Calculated properties

formula  space group  system  method  remark  result  expt.
HfO$_7$SrTi$_2$  I$\bar{4}$m2  -  DFT-HSE06  -  calculated minimum direct band gap 3.85 eV  -
Mo$_3$S$_8$Te$_6$W$_4$  P$\bar{3}$  -  DD-r²SCANH with spin-orbit coupling  -  difference between the lowest direct and fundamental band gaps (E$_{dir}$ − E$_g$) in DD-r2SCANH 0.00 eV  -
AuBaLaMgO$_6$  F$\bar{4}$3m  element: Au  a learned potential, harmonic, on a structure that the potential relaxed and DFT didn't  -  minimum optical mode frequency at Γ from a machine-learning force field (MLFF, imaginary modes negative) -184 cm-1; maximum phonon frequency at Γ from a machine-learned interatomic potential (no NAC) 755 cm-1; lowest phonon frequency at cell-doubling wavevectors from a machine-learning potential (negative if imaginary) -138 cm-1; MLIP minimum phonon frequency ω$_{min}$ (negative if imaginary, otherwise 0) -184 cm-1; highest phonon frequency from a machine-learned interatomic potential 784 cm-1  -
O$_6$SSi$_3$  Cm  -  r²SCAN+rVV10  -  net magnetization 0.00 Bohr magnetons per atom  -
AsCu$_7$Sc  P4/nmm  -  DFT-r2SCAN  -  crystal density 8.01 g/cm^3; energy relative to competing phases 77 meV/atom; atomisation energy per atom 4.07 eV per atom; D(E$_F$) 0.42 per eV per atom  -
stannic oxide  I$\bar{4}$3m  -  the Bethe-Salpeter equation (on r²SCAN's bands)  -  lowest singlet exciton binding energy from the Bethe–Salpeter equation 1.287 eV; singlet–triplet exchange splitting of the lowest exciton 410.5 meV; first bright exciton's oscillator strength in its most strongly absorbed polarisation 0.4 per nm³; total oscillator strength of the first bright excitonic transition 0.42 per nm³; energy of the first non-dark singlet exciton relative to the lowest singlet 0.000 meV; E(first bright exciton) − E(S$_1$) 0.000 meV  SnO2 (rutile, P42/mnm): exciton binding energy 0.033 eV (single crystal, 1.3 K, Rydberg of series n = 2 to 5, exciton absorption series)
Ga$_{12}$N$_{14}$O$_2$Zn$_5$(031) surface  Pnnm  -  DFT-r2SCAN  -  γ$_{surf}$ 1.40 J/m2  -
LiV2N3  P63mc  -  a learned potential, on a structure that the potential relaxed and DFT didn't  -  volume of the MLFF-optimized structure without DFT optimization 8.63 A^3/atom; MLIP formation energy (MLIP-relaxed structure, no DFT relaxation) -0.842 eV per atom; MLIP energy above competing phases (MLIP-relaxed structure, no DFT relaxation) 148 meV/atom  -
SrPa2B2O8  R-3m  -  r²SCAN+rVV10  -  crystal density 8.47 g/cm^3; energy relative to competing phases 200 meV/atom; atomisation energy per atom 7.10 eV per atom  -
GaVO4  P212121  -  a learned potential, harmonic, on a structure that the potential relaxed and DFT didn't  -  minimum optical mode frequency at Γ from a machine-learning force field (MLFF, imaginary modes negative) -28 cm-1; maximum phonon frequency at Γ from a machine-learned interatomic potential (no NAC) 1002 cm-1; lowest phonon frequency at cell-doubling wavevectors from a machine-learning potential (negative if imaginary) -23 cm-1; MLIP minimum phonon frequency ω$_{min}$ (negative if imaginary, otherwise 0) -28 cm-1; highest phonon frequency from a machine-learned interatomic potential 1022 cm-1  -
HgI$_4$Zn(110) surface  I4$_1$cd  -  DFT-r2SCAN  perhaps lowered by a distortion  γ$_{surf}$ 0.12 J/m2  -
Cs2O  Pn-3m  -  r²SCAN+rVV10  -  net magnetization 0.00 Bohr magnetons per atom  -